Computed values

Compound & Space group & Case & Method & Remark & Result \\
\hline
TaSi2 & P6222 & C40 structure, in tension along [10-10], other stresses relaxed & r2SCAN & - & E$_{strain}$ at tensile strain ε = 15% 222.9 meV atom⁻¹; E$_{strain}$ at tensile strain ε = 17.5% 277.3 meV atom⁻¹ \\
Nb (niobium) & No. 229 & in shear on (110) along [001], other stresses relaxed & r2SCAN & - & stored elastic energy under 1.4% shear deformation 0.1 meV atom⁻¹; stored elastic energy under 2.4% shear deformation 0.3 meV atom⁻¹ \\
Cu (copper) & No. 225 & ordered Ca-for-Cu substitution (1 per 16 Cu sites), neutral Cu15Ca cell of symmetry Im-3m, in tension along [110], other stresses relaxed & r2SCAN & - & E$_{strain}$ at tensile strain ε = 1% 0.4 meV atom⁻¹; E$_{strain}$ at tensile strain ε = 2.5% 2.3 meV atom⁻¹; E$_{strain}$ at tensile strain ε = 3.8% 4.5 meV atom⁻¹; E$_{strain}$ at tensile strain ε = 4.4% 5.8 meV atom⁻¹; E$_{strain}$ at tensile strain ε = 5% 7.2 meV atom⁻¹; E$_{strain}$ at tensile strain ε = 6.1% 9.8 meV atom⁻¹ \\
Pt$_2$Si (diplatinum silicide) & No. 139 & in tension along [001], other stresses relaxed & r2SCAN & past the first instability in r2SCAN & E$_{strain}$ at tensile strain ε = 17.5% 210.6 meV atom⁻¹; E$_{strain}$ at tensile strain ε = 20% 266.4 meV atom⁻¹; E$_{strain}$ at tensile strain ε = 22.5% 326.5 meV atom⁻¹; E$_{strain}$ at tensile strain ε = 25% 391.0 meV atom⁻¹; E$_{strain}$ at tensile strain ε = 27.5% 459.4 meV atom⁻¹; E$_{strain}$ at tensile strain ε = 30% 530.3 meV atom⁻¹ \\